W₂S₃Te [Pmn2₁], 2D sheet, 2-layer; HSE06@PBE (remark: doubtful); CBM depth below vacuum: 2.9 eV
Cd2SSe [Pmn21], (100) surface, 8.4 Å film; LAK; CBM depth below vacuum: 4.1 eV
HfO₂(100) [P4₂/nmc], d_slab = 19.7 Å; r2SCAN+D3(BJ)-ATM; CBM depth below vacuum: 1.6 eV [expt.: HfO2 (phase not stated): electron affinity 2.7 eV]
Rb₃Bi(0001) [P6₃/mmc], d_slab = 5.8 Å; WC; CBM depth below vacuum: 0.8 eV
BiI₃ [P-31m], 2D sheet, 2-layer; HSE06; CBM depth below vacuum: 3.9 eV
BiSbTe₃, neutral tellurium vacancy (next to 1 Bi and 2 Sb) in a sheet, periodic cell with 20 atoms; PBE+rVV10L (remark: doubtful); CBM depth below vacuum: 4.4 eV
orthorhombic AgInS₂(010), d_slab = 16.3 Å; WC; CBM depth below vacuum: 4.9 eV
InAlAsSb [P3m1], (11-20) surface, 10.8 Å film; HSEsol; CBM depth below vacuum: 3.9 eV
Pt₄SeS₇ [P3m1], 2D sheet, 2-layer; PBE (remark: doubtful); CBM depth below vacuum: 4.9 eV
HfZrO₄(010) [P2₁/m], d_slab = 5.4 Å; PBEsol; CBM depth below vacuum: 2.8 eV
Zn5SSe3Te [Imm2], (010) surface, 6.0 Å film; PBEsol; CBM depth below vacuum: 3.7 eV
rock salt MgO(110), d_slab = 11.9 Å; PBE; CBM depth below vacuum: 2.2 eV [expt.: MgO (Fm-3m): electron affinity 1.2 eV]
Sb2S3 [R-3m], sheet, 2 layers; MS2; CBM depth below vacuum: 5.1 eV
Hf₃ZrS₂Se₄Te₂, 2D sheet; optB88-vdW; CBM depth below vacuum: 5.1 eV
RbBiO2 [C2/c], (001) surface, 12.6 Å film; HSE06; CBM depth below vacuum: 1.9 eV
rock salt RbBr(110) [Fm-3m], d_slab = 14.5 Å; PBE+D3; CBM depth below vacuum: 1.6 eV
alpha-WO₃(100) [P4/ncc], d_slab = 5.2 Å; HSE06; CBM depth below vacuum: 5.2 eV [expt.: WO3 (P21/c): electron affinity 6.4 eV]
La2SO6 [C2/c], (001) surface, 4.0 Å film; PBE; CBM depth below vacuum: 0.3 eV
LiNbO3-type MgSiO₃(11-20), d_slab = 9.8 Å; HSE06@PBE; CBM depth below vacuum: 2.6 eV
In2Ga2AlP5 [R3m], (11-20) surface, 4.0 Å film; PBEsol; CBM depth below vacuum: 3.8 eV
AlN [F-43m], (110) surface, 6.2 Å film; HSE06; CBM depth below vacuum: 2.9 eV [expt.: AlN (P63mc): electron affinity 1.9 eV]
bct C(101) [I4/mmm], slab thickness 10.8 Å, H-passivated; PBE; CBM depth below vacuum: 1.0 eV
Zn5S2Se2Te [R3m], (11-20) surface, 4.0 Å film; PBE; CBM depth below vacuum: 3.2 eV
CdZnSSe(11-20) [R3m], d_slab = 8.1 Å; PW91; CBM depth below vacuum: 4.1 eV
AlCl3, sheet, under +1% of biaxial strain in its plane; r2SCAN; CBM depth below vacuum: 2.0 eV
Cs₄PBr(11-20) [R-3m], d_slab = 9.4 Å; r2SCAN; CBM depth below vacuum: 1.5 eV
rhombohedral perovskite CsGeCl₃(11-20), d_slab = 3.9 Å; PBEsol; CBM depth below vacuum: 2.3 eV
Ag₂S(010) [Cmcm], d_slab = 13.9 Å; r2SCAN; CBM depth below vacuum: 4.4 eV [expt.: Ag2S (P21/c): electron affinity 3.66 eV]
Sr2PH [P3m1], (11-20) surface, 8.8 Å film; r2SCAN+D3(BJ); CBM depth below vacuum: 1.7 eV
GeSi₂N₄(010) [P2₁/m], d_slab = 4.4 Å; PBE0@PBE; CBM depth below vacuum: 4.5 eV
Sb₂Te₃ [R-3m], 2D sheet, 2-layer; r2SCAN; CBM depth below vacuum: 4.2 eV
NaZnSb, thin film exposing the (100) face, approximately 11 Å thick, with Li on the outermost Na sites; PBEsol; CBM depth below vacuum: 4.1 eV